{"formula": "layer of atomic H on the Al-terminated Al3Ta(110) surface", "case": "10.0 H atoms per nm²", "xc": "RPBE on rescaled rev-vdW-DF2 geometries", "remark": "the same calculation in rev-vdW-DF2 missed its lab check on pure metals", "mean adsorption energy per H atom (H taken from gaseous ½ H2, negative if exothermic) [eV]": -0.01}
{"formula": "layer of atomic H on the stepped Ir(211) surface", "case": "9.6 H atoms per nm²", "xc": "RPBE on rescaled rev-vdW-DF2 geometries", "remark": "the same calculation in rev-vdW-DF2 missed its lab check on pure metals", "mean adsorption energy per H atom (H taken from gaseous ½ H2, negative if exothermic) [eV]": -0.52}
{"formula": "layer of atomic H on the stepped Mo(321) surface", "case": "14.4 H atoms per nm²", "xc": "BEEF-vdW on rescaled rev-vdW-DF2 geometries", "remark": "the same calculation in rev-vdW-DF2 missed its lab check on pure metals", "mean adsorption energy per H atom (H taken from gaseous ½ H2, negative if exothermic) [eV]": -0.51}
{"formula": "layer of atomic H on the Ru(0001) surface", "case": "10.5 H atoms per nm²", "xc": "rev-vdW-DF2", "remark": "this method missed its lab check on pure metals; metastable, as a structure with another adatom moved lies lower", "mean adsorption energy per H atom (H taken from gaseous ½ H2, negative if exothermic) [eV]": -0.55}
{"formula": "layer of atomic H on the Cu(111) surface", "case": "9.9 H atoms per nm²", "xc": "rev-vdW-DF2", "remark": "this method missed its lab check on pure metals", "mean adsorption energy per H atom (H taken from gaseous ½ H2, negative if exothermic) [eV]": -0.20}
{"formula": "layer of atomic H on the Si-terminated C54-TiSi2(111) surface", "case": "axes a < b < c, 10.3 H atoms/nm²", "xc": "BEEF-vdW on rescaled rev-vdW-DF2 geometries", "remark": "the same calculation in rev-vdW-DF2 missed its lab check on pure metals; the clean surface is partly reconstructed; the layer reconstructs the surface, and other reconstructions may be lower", "mean adsorption energy per H atom (H taken from gaseous ½ H2, negative if exothermic) [eV]": -0.05}
{"formula": "layer of atomic H on the Al-terminated θ-CuAl2(001) surface", "case": "9.6 H atoms per nm²", "xc": "r²SCAN+rVV10 on rescaled rev-vdW-DF2 geometries", "remark": "the same calculation in rev-vdW-DF2 missed its lab check on pure metals", "mean adsorption energy per H atom (H taken from gaseous ½ H2, negative if exothermic) [eV]": -0.11}
{"formula": "layer of atomic H on the Rh(111) surface", "case": "10.6 H atoms per nm²", "xc": "r²SCAN+rVV10 on rescaled rev-vdW-DF2 geometries", "remark": "the same calculation in rev-vdW-DF2 missed its lab check on pure metals; the slab may have a lower magnetic state", "mean adsorption energy per H atom (H taken from gaseous ½ H2, negative if exothermic) [eV]": -0.59}
{"formula": "layer of atomic H on the Al/Ni-terminated NiAl(110) surface", "case": "10.0 H atoms per nm²", "xc": "BEEF-vdW on rescaled rev-vdW-DF2 geometries", "remark": "the same calculation in rev-vdW-DF2 missed its lab check on pure metals", "mean adsorption energy per H atom (H taken from gaseous ½ H2, negative if exothermic) [eV]": -0.08}